- Ge(111), with one Br on each top Ge atom, etch step (*Ge)3GeBr + F2(g) → (*Ge)2GeBrF + *GeF (F2 breaking the Ge-Ge back bond), 1.25 nm² cell: r²SCAN+rVV10 (remark: other bonds change too) length of the new Ge-F bond in the product (shorter of two) 1.79 Å, length of the new Ge-F bond in the product (longer of two) 1.85 Å